DFT results

Q: What does rev-vdW-DF2 give for the transition state for diffusion of F into the Al-terminated γ-TiAl(110) surface (indices of the four-atom cell, the most weakly bound atom of an adsorbed layer of 10.2 F atoms/nm² (7 per cell), with the others left on the surface, between its most stable site on the surface and that up to 2.15 Å deep)?
A: The vertical position of F above the clean surface's outermost atoms is -2.34 Å, the distance from the fluorine atom to its nearest aluminum neighbor is 1.84 Å, the distance from the fluorine atom to its nearest titanium neighbor is 2.15 Å, the shortest distance from this fluorine atom to another fluorine atom of the layer is 2.46 Å and the Bader charge on F is -0.96 e.